First-principles data

Q: What does GFN1-xTB (tight binding) give for MoSe₄W (space group P6̄m2, no. 187) (uniaxial [0001] strain of -2.25%, laterally clamped) (remark: without LO-TO splitting)?
A: The highest Γ-point phonon frequency is 306 1/cm.

In the lab, Si0.5Ge0.5 (alloy, amorphous) shows an optical gap of 1.45 eV (film, hydrogenated a-Si,Ge:H, about 50 at.% Ge, glow discharge, Tauc plot).
Q: What does DFT (PBE) give for GeSi (space group P3m1, no. 156)?
A: The theoretical band gap is 0.38 eV.